Simulation summary

Crystal; Space group; System; Theory; Remark; Result
Ta2MoVS8; Pmm2; Cl substituting for S (next to 2 Ta and 1 V), 6.25% Cl; r²SCAN+D3(BJ); -; "density of states within about 0.4 eV of the Fermi level 0.298 states/eV per atom; spin polarisation near the Fermi level -14.76 %; net spin moment of the cell 2.91 μB; largest spin moment on one atom 1.287 μB"
Zn2Pt3Si; R-3m; -; r²SCAN; -; "elastic constant C44 29.29 GPa; Poisson's ratio (Hill average) 0.373; longitudinal speed of sound in a polycrystal 4.310 km/s; transverse speed of sound in a polycrystal 1.942 km/s; elastic Debye temperature 262.1 K"
fluorite-type PtAl2; Fm-3m; Si substituting for Pt, 1 in 8; HSE06; doubtful: it includes the strain energy of another functional's geometry; substitution energy 2.0 eV
Co3Si; P63/mmc; -; r²SCAN+rVV10; -; density of states within about 0.4 eV of the Fermi level 1.044 states/eV per atom
Zr4Te5S3; Cm; -; vdW-DF-cx; doubtful: it includes the strain energy of another functional's geometry; energy of mixing from ZrTe2 and ZrS2 in the P63mc structure 14.12 meV/atom
Au3CuIn; Pmmn; -; r²SCAN; -; formation energy -0.1 eV per atom
AgAuMgSr; R3m; point defect Hf_Sr, 1-in-13 replacement; r²SCAN+SOC; -; density of states within about 0.4 eV of the Fermi level 0.445 states/eV per atom
SnGe3Pb3C3; R3m; -; HSE06; doubtful: it includes the strain energy of another functional's geometry; formation energy 1.2 eV per atom
Hf3ZrN2; C2/m; O substituting for N (next to 4 Hf and 2 Zr), 1 in 12; SOGGA; doubtful: it includes the strain energy of another functional's geometry; substitution energy -1.4 eV
BaFe2B2O7; R32; Mn substituting for Fe, 1 in 6; DD-RSH-CAM; not the ground state; "calculated widest gap near the Fermi level 6.259 eV; calculated gap between filled and empty levels 6.259 eV; net spin moment of the cell 29 μB; largest spin moment on one atom 4.239 μB"
HfS6Zr2; P-31m; two-dimensional crystal, layer count 1; rev-vdW-DF2; -; electron affinity 5.4 eV
C5HfNbTi3; I4mm; -; HISS; -; density of states within about 0.4 eV of the Fermi level 0.143 states/eV per atom
Au4CuPd3; C2/m; -; r²SCAN+SOC; -; calculated band gap 0.0 eV
(010) Au2GaSn2 surface; Cmc21; 6.5 Å thick layer; PBEsol; doubtful: the k-mesh, or the interpolation on it, may be too coarse; work function 4.1 eV
MgFe2; P63/mmc; -; HSE12; -; calculated band gap 0.0 eV
(110) ordered Mg0.8Zn0.2Rh surface; P4/mmm; 4.3 Å thick layer; HSE06; doubtful: it includes the strain energy of another functional's geometry; surface energy 1.7 J/m²
CoPt2; Cmcm; (001) surface, 9.5 Å film; optPBE-vdW; -; work function 5.5 eV
Cu3SiY2; Pmm2; point defect In_Si, 1-in-4 replacement; GAM; doubtful: it relaxed to a cell whose proportions differ from the given one's by over 8%; density of states within about 0.4 eV of the Fermi level 0.622 states/eV per atom
Li2CaI4; C2/m; (110) surface, 4.3 Å film; r²SCAN; -; electron affinity 2.4 eV
NbRh; P4/mmm; -; BEEF-vdW; -; density of states within about 0.4 eV of the Fermi level 0.870 states/eV per atom
(001) InZn5Zr6 surface; Immm; 19.6 Å thick layer; r²SCAN+SOC; -; work function 4.0 eV
Co3FeSi4; R3; point defect As_Si (next to 6 Co, 1 Fe and 6 Si), 1-in-16 replacement; LDA; doubtful: it includes the strain energy of another functional's geometry; substitution energy 1.4 eV
TaNbMo2; P4/mmm; W substituting for Mo, 6.25% W; vdW-DF3-opt1; -; density of states within about 0.4 eV of the Fermi level 0.680 states/eV per atom
Al5Pd; I4/mcm; -; AM05; -; density of states within about 0.4 eV of the Fermi level 0.275 states/eV per atom